DFT results

At the r²SCAN level, Y₅Ru₂O₁₂ in C2/m, no. 12 shows a shear modulus of 74 GPa and a Young's modulus of 195 GPa. According to TASK, Cs₃(CO₃)F in R3̄c, no. 167 has a calculated band gap of 6.37 eV. According to DD-r2SCANH with spin-orbit coupling, Sr₉Ag₂Cd₄O₁₄ in C2/m, no. 12 has a calculated band gap of 3.71 eV. According to r²SCAN, CuIn₃P₂S₂ in P4̄m2, no. 115 has a density of 4.73 g/cm³, an energy above competing phases of 15 meV/atom and a cohesive energy of 3.47 eV/atom. At the r²SCAN level, TiIn in P4/mmm, no. 123 shows a largest atomic moment of 1.07 μB, a magnetisation of 0.00 T, a size of the spin polarisation at Fermi level of 0.00 % and a lead of parallel spins over the best other order of -17 meV per magnetic atom. According to r²SCAN, olivine-type lithium magnesium orthophosphate has a net magnetic moment of 0.00 μB per atom. At the r²SCAN level, HfPdAl(211) surface in Amm2, no. 38 shows a surface energy of 1.98 J/m². According to PBEsol, Li₃V₂Sb₄ in P6₃/mmc, no. 194 has a bulk modulus of 75 GPa.